Simulation summary

Calculations on Ba2MnP2 in #72 with r²SCAN+rVV10 yield a distance to the convex hull of 2 meV/atom, a cohesive energy (E_coh) of 4.16 eV atom⁻¹ and a calculated density of 4.59 g/cm³.
With DFT-r2SCAN, we obtain for Ga4MgPd2 in #136 an intraband plasma frequency of 4.82 eV, an rms Fermi velocity ⟨v_F²⟩^(1/2) of 7.06 ×10⁵ m/s, a ρ0 × λ of 15.9 ×10⁻¹⁶ Ω m², a min. plasma freq. of 4.80 eV, a maximum Drude plasma frequency of 4.86 eV and a resistivity × MFP along the best axis of 15.4 ×10⁻¹⁶ Ω m².
With DFT-r2SCAN, we obtain for PdAgAl2 in P4/mmm a lightness (L*) of 79, an a* value of -1, a CIE 1976 b* coordinate of -1 and a C*ab of 1.
With DFT-r2SCAN, we obtain for Au2GeTe in #166 an electronic DOS at the Fermi energy of 0.45 per eV per atom.
With DFT-HSE06, we obtain for Bi2CuS4 in Pnma a calculated VBM–CBM gap of 0.0 eV.
With DFT-r2SCAN, we obtain for Ca3Mg4Sn4 in #71 a lightness (L*) of 81, an a* value of -4, a CIE 1976 b* coordinate of -2 and a C*ab of 4.
Calculations on CaIrLaO6 in #163 with DFT-r2SCAN yield an elastic tensor component C11 of 193 GPa, an elastic tensor component C12 of 108 GPa, an elastic tensor component C13 of 86.2 GPa, an elastic tensor component C33 of 108 GPa, an elastic tensor component C44 of 53.5 GPa and an elastic tensor component C15 of 11.1 GPa.
Calculations on C16H12BrNO in #2 with r²SCAN+rVV10 yield an elastic tensor component C24 of -2.4 GPa, an elastic tensor component C25 of -0.5 GPa, an elastic tensor component C26 of -4.6 GPa, an elastic tensor component C34 of -4.8 GPa, an elastic tensor component C35 of -5.2 GPa and an elastic tensor component C36 of 3.4 GPa.
Calculations on ClLi20P3S23Si3 in #6 with DFT-r2SCAN yield a shortest P–S bond length of 2.03 Å, a shortest Si–S bond length of 2.08 Å, a shortest Si–Cl bond length of 2.27 Å and a shortest Li–S bond length of 2.36 Å.
Calculations on Ag3F6Rh in #12 with r²SCAN shifted to the HSE06 gap yield a calculated E_onset − Eg of 0.71 eV, a photon energy at which the direct absorption coefficient reaches 10 μm⁻¹ of 4.25 eV, an α at 589 nm (direct transitions only) of 0.00 per μm and an ideal PCE at 0.5 μm absorber thickness (direct transitions only) of 3.1 %.
Calculations on B4NbZr in #191 with DFT-r2SCAN yield a G-modulus of 228 GPa, a Young's modulus E of 533 GPa, a Poisson coefficient of 0.17, a calculated density of 6.47 g/cm³, a bulk modulus of 268 GPa and an AU of 0.18.
Calculations on Ba2Rh2Zn3 in C2/m with DFT-r2SCAN yield an ε′(633 nm) of -2.1 and an ε″(633 nm) of 15.
With DFT-r2SCAN, we obtain for Ag5SrZn7 in #44 an absorption cross section per unit volume of a small sphere in water from 400 to 700 nm of 19 μm²/μm³ and an absorption cross section per unit volume of a small sphere in water from 700 to 1350 nm of 1.7 μm²/μm³.
Calculations on HfZr8 in #191 with DFT-r2SCAN yield an average volume of hafnium atoms by Bader partitioning of 21.6 Å^3 and an average volume of zirconium atoms by Bader partitioning of 23.1 Å^3.
With DFT-r2SCAN, we obtain for Li3NpSe6Ti2 in #12 a volume per atom of 21 Å³/atom.
With DFT-r2SCAN, we obtain for S8Zr5 in #12 an elastic tensor component C11 of 104 GPa, an elastic tensor component C12 of 42.8 GPa, an elastic tensor component C13 of 42.5 GPa, an elastic tensor component C22 of 135 GPa, an elastic tensor component C23 of 40.4 GPa and an elastic tensor component C33 of 139 GPa.
Calculations on Fe3V2Zn2 in #65 with DFT-r2SCAN yield an average V Bader charge of 0.85 e, an average Fe Bader charge of -0.51 e and an average Zn Bader charge of -0.08 e.
Calculations on Ga5ZnZr6 in #71 with DFT-r2SCAN yield an intraband plasma frequency of 4.88 eV, an rms Fermi velocity ⟨v_F²⟩^(1/2) of 5.14 ×10⁵ m/s, a ρ0 × λ of 11.3 ×10⁻¹⁶ Ω m², a min. plasma freq. of 3.97 eV, a maximum Drude plasma frequency of 5.37 eV and a resistivity × MFP along the best axis of 9.05 ×10⁻¹⁶ Ω m².
With DFT-r2SCAN, we obtain for Bi14O24W in #87 a bulk modulus B of 53 GPa.
With DFT-r2SCAN, we obtain for Mn8Ru in #139 a magnetic moment on the ruthenium atom of -0.06 Bohr magnetons.
Calculations on MoSn4Zn in #140 with DFT-r2SCAN yield a log-log slope of magnetic moment versus volume of 7.10 and a bulk modulus of 81.9 GPa.
Calculations on Ca2Cu3Si2 in #12 with DFT-r2SCAN yield an intraband plasma frequency of 4.03 eV, an rms Fermi velocity ⟨v_F²⟩^(1/2) of 5.21 ×10⁵ m/s, a ρ0 × λ of 16.9 ×10⁻¹⁶ Ω m², a min. plasma freq. of 3.06 eV, a maximum Drude plasma frequency of 4.69 eV and a resistivity × MFP along the best axis of 13.5 ×10⁻¹⁶ Ω m².
With DFT-r2SCAN, we obtain for P2Se2O9 in Cc an average P Bader charge of 3.86 e, an average Se Bader charge of 2.19 e and an average O Bader charge of -1.34 e.
With DFT-r2SCAN, we obtain for Au4Ba2GaSi3 in #115 an ε′(633 nm) of -4.0 and an ε″(633 nm) of 14.